First-principles data

## Ti3Ni2Ga (space group P4/mmm, #123), on the lattice of Sc3Ni2Ga
PBEsol results
⟨ρλ⟩ (orientational average): 10.38 10⁻¹⁶ Ω m²
bulk resistivity × MFP, basal plane: 9.487 10⁻¹⁶ Ω m²
out-of-plane (c-axis) ρλ product: 12.78 10⁻¹⁶ Ω m²

## LaYH4 (space group P4/mmm, #123), 1 + 1 superlattice
PBEsol results
⟨ρλ⟩ (orientational average): 16.83 10⁻¹⁶ Ω m²
bulk resistivity × MFP, basal plane: 16.66 10⁻¹⁶ Ω m²
out-of-plane (c-axis) ρλ product: 17.18 10⁻¹⁶ Ω m²
VRH Poisson's ratio: 0.257
speed of sound (longitudinal, polycrystalline): 5.209 km s⁻¹
isotropic aggregate VS: 2.979 km s⁻¹

## ZnScSe2 (space group P4/mmm, #123)
PBEsol results
⟨ρλ⟩ (orientational average): 13.89 10⁻¹⁶ Ω m²
bulk resistivity × MFP, basal plane: 12.57 10⁻¹⁶ Ω m²
out-of-plane (c-axis) ρλ product: 17.57 10⁻¹⁶ Ω m²
VRH Poisson's ratio: 0.323
speed of sound (longitudinal, polycrystalline): 4.636 km s⁻¹
isotropic aggregate VS: 2.369 km s⁻¹

## Ba2GeAl (space group R3m)
PBEsol results
⟨ρλ⟩ (orientational average): 21.94 10⁻¹⁶ Ω m²
bulk resistivity × MFP, basal plane: 18.35 10⁻¹⁶ Ω m²
out-of-plane (c-axis) ρλ product: 36.06 10⁻¹⁶ Ω m²
VRH Poisson's ratio: 0.280

## ZrTaRu (space group I4mm, #107)
PBEsol results
⟨ρλ⟩ (orientational average): 14.39 10⁻¹⁶ Ω m²
bulk resistivity × MFP, basal plane: 12.06 10⁻¹⁶ Ω m²
out-of-plane (c-axis) ρλ product: 23.43 10⁻¹⁶ Ω m²
VRH Poisson's ratio: 0.298
speed of sound (longitudinal, polycrystalline): 5.188 km s⁻¹
isotropic aggregate VS: 2.780 km s⁻¹

## HfScCu (space group I4mm, #107)
PBEsol results
⟨ρλ⟩ (orientational average): 10.29 10⁻¹⁶ Ω m²
bulk resistivity × MFP, basal plane: 8.091 10⁻¹⁶ Ω m²
out-of-plane (c-axis) ρλ product: 22.49 10⁻¹⁶ Ω m²
VRH Poisson's ratio: 0.308
speed of sound (longitudinal, polycrystalline): 4.204 km s⁻¹
isotropic aggregate VS: 2.216 km s⁻¹

## Sc2Te (space group P-3m1, #164)
PBEsol results
⟨ρλ⟩ (orientational average): 22.38 10⁻¹⁶ Ω m²
bulk resistivity × MFP, basal plane: 19.91 10⁻¹⁶ Ω m²
out-of-plane (c-axis) ρλ product: 29.77 10⁻¹⁶ Ω m²
VRH Poisson's ratio: 0.314
speed of sound (longitudinal, polycrystalline): 4.434 km s⁻¹
isotropic aggregate VS: 2.308 km s⁻¹

## TaNbPdNi (space group P4mm, #99)
PBEsol results
⟨ρλ⟩ (orientational average): 11.65 10⁻¹⁶ Ω m²
bulk resistivity × MFP, basal plane: 10.30 10⁻¹⁶ Ω m²
out-of-plane (c-axis) ρλ product: 15.81 10⁻¹⁶ Ω m²
VRH Poisson's ratio: 0.370

## InNi2Ga (space group P4/mmm, #123)
PBEsol results
⟨ρλ⟩ (orientational average): 8.351 10⁻¹⁶ Ω m²
bulk resistivity × MFP, basal plane: 7.548 10⁻¹⁶ Ω m²
out-of-plane (c-axis) ρλ product: 10.60 10⁻¹⁶ Ω m²
VRH Poisson's ratio: 0.346
speed of sound (longitudinal, polycrystalline): 4.849 km s⁻¹
isotropic aggregate VS: 2.355 km s⁻¹

## HfZrC (space group P3m1)
PBEsol results
⟨ρλ⟩ (orientational average): 16.70 10⁻¹⁶ Ω m²
bulk resistivity × MFP, basal plane: 13.43 10⁻¹⁶ Ω m²
out-of-plane (c-axis) ρλ product: 32.51 10⁻¹⁶ Ω m²
VRH Poisson's ratio: 0.298
speed of sound (longitudinal, polycrystalline): 4.749 km s⁻¹
isotropic aggregate VS: 2.546 km s⁻¹

## YPdGe2 (space group R-3m, #166)
PBEsol results
⟨ρλ⟩ (orientational average): 15.91 10⁻¹⁶ Ω m²
bulk resistivity × MFP, basal plane: 16.80 10⁻¹⁶ Ω m²
out-of-plane (c-axis) ρλ product: 14.37 10⁻¹⁶ Ω m²
VRH Poisson's ratio: 0.344
speed of sound (longitudinal, polycrystalline): 4.530 km s⁻¹
isotropic aggregate VS: 2.206 km s⁻¹

## CaPdCuZn (space group R3m, #160)
PBEsol results
⟨ρλ⟩ (orientational average): 10.94 10⁻¹⁶ Ω m²
bulk resistivity × MFP, basal plane: 9.131 10⁻¹⁶ Ω m²
out-of-plane (c-axis) ρλ product: 18.14 10⁻¹⁶ Ω m²
VRH Poisson's ratio: 0.292
speed of sound (longitudinal, polycrystalline): 3.947 km s⁻¹
isotropic aggregate VS: 2.140 km s⁻¹